DFT results

[r²SCAN+rVV10] orthorhombic Ti5Co6Cu (#71): density of states within about 0.4 eV of the Fermi level = 0.833 states/eV per atom
[SevenNet-l3i5 (machine-learned potential)] rhombohedral Mg3Sc2O6 (#160): formation energy = -2.99 eV per atom
[Stillinger-Weber (force field)] orthorhombic ordered Cd0.5Hg0.5S0.25Se0.5Te0.25 (#38) (remark: without LO-TO splitting): highest zone-center phonon = 333 cm⁻¹
[GFN1-xTB (tight binding)] NbMoSe4 (Cmm2) (remark: doubtful: it relaxed to a cell whose proportions differ from the given one's by over 8%): lowest optical phonon at the zone centre (negative if imaginary) = 83.38 cm⁻¹
[HSE] monoclinic ordered HgSnTe0.5S0.5Se (#8): calculated band gap = 0.00 eV
[DFT-LDA] trigonal RbMnBiCl6 (#149): volume = 28.8 Å³ per atom
[HSE] Zn2InSn2 (I4/mmm): lowest optical phonon at the zone centre (negative if imaginary) = 46.31 cm⁻¹
[CAM-B3LYP] C16H28CuN2O2 (C2/c): largest spin moment on one atom = 0.704 μB
[PET-OMAD-S (machine-learned potential)] GaAl3PAs3 (P3m1): formation energy = -0.43 eV per atom
[DFT-LDA] hexagonal CsZnP (#187) (remark: doubtful): electron effective mass = 0.34 electron masses
[r²SCAN-L] tetragonal ordered Sr0.5Ca0.5Co2C2 (#97): calculated band gap = 0.00 eV
[revTPSS] tetragonal TiTe3 (#123), with the lattice vectors of SnTe3 (remark: doubtful): magnetic moment = 0.48 μB per atom